Simulation summary

[r2SCAN+rVV10] orthorhombic AlCsTe3Yb (Cmcm, no. 63): imaginary dielectric function ε_2 (interband only) at 3 eV = 0.89, imaginary dielectric function ε_2 (interband only) at 5 eV = 10
[r²SCAN] Y3Mg3NiPt2 (P-62m): imaginary dielectric function ε_2 (interband only) at 3 eV = 8.4, imaginary dielectric function ε_2 (interband only) at 5 eV = 4.9
[r²SCAN] tetragonal CoDyGa5 (P4/mmm, no. 123): imaginary dielectric function ε_2 (interband only) at 3 eV = 23, imaginary dielectric function ε_2 (interband only) at 5 eV = 8.1
[r²SCAN] tetragonal AuNb2Ni (P4/mmm, no. 123): imaginary dielectric function ε_2 (interband only) at 0.5 eV = 71, imaginary dielectric function ε_2 (interband only) at 0.75 eV = 45, imaginary dielectric function ε_2 (interband only) at 1 eV = 41, imaginary dielectric function ε_2 (interband only) at 1.25 eV = 37, imaginary dielectric function ε_2 (interband only) at 1.5 eV = 32, imaginary dielectric function ε_2 (interband only) at 2 eV = 17